AlNbW in Imma, orthorhombic was studied in r2SCAN, where its lowest optical phonon at the zone centre (negative if imaginary) equals 82.80 cm⁻¹.

AgPd2W in P4/mmm, tetragonal was studied in r2SCAN, where its density of states within about 0.2 eV of the Fermi level equals 0.457 states/eV per atom and its mean Fermi velocity equals 5.739 10⁵ m/s.